Computed values

formula; symmetry; method; energy offset between the first and second valence bands [eV]
NASICON-type CuTi2(PO4)3; -; r2SCAN meta-GGA; 0.00
Sr2YSbO6; P21/c; r2SCAN meta-GGA; 0.00